First-principles data

| crystal | case | method | remark | result |
|---|---|---|---|---|
| Rh-on-Rh(111) thermal ALD (Rh(EtCp)(chd) → O2 → CH3OH) | doses: 10 Pa for 2 s then 100 Pa for 10 s then 100 Pa for 10 s, with 5 s purges, chd: 1,3-cyclohexadiene | a mean-field microkinetic model on rev-vdW-DF2 (worse than guessing on published processes) | this model missed its lab check; the model has no sink for the precursor's carbon, so any that stays limits growth; no growth of Rh, with solid C favoured; that may be false, as this functional puts deposition too far uphill | net GPC (Rh, 100 °C) 0.00 atoms/nm² |
| thermal ALD of RhSi on Si-terminated MnP-type RhSi(011) (axes b < a < c) from RhH(PF3)4, then SiHCl3, then H2 | doses: 10 Pa for 2 s then 100 Pa for 10 s then 100 Pa for 10 s, with 5 s purges | a mean-field microkinetic model on RPBE//rev-vdW-DF2 (worse than guessing on published processes) | this model missed its lab check; growth from the precursor alone may be false; no growth of RhSi; that may be false, as this functional puts deposition too far uphill | net GPC (Rh, 100 °C) 0.00 atoms/nm²; net GPC (Si, 100 °C) 0.00 atoms/nm²; net GPC (Rh, 200 °C) 0.00 atoms/nm²; net GPC (Si, 200 °C) 0.00 atoms/nm²; net GPC (Rh, 300 °C) 0.00 atoms/nm²; net GPC (Si, 300 °C) 0.00 atoms/nm² |